| formula | symmetry | case | method | near-Fermi-level density of states (DOS, window half-width ≈ 0.2 eV) [states/eV per atom] |
|---|---|---|---|---|
| hexagonal ZnPt2Sc(10-10) surface | P6_3/mmc | 11.1 Å thick film | PBEsol | 0.475 |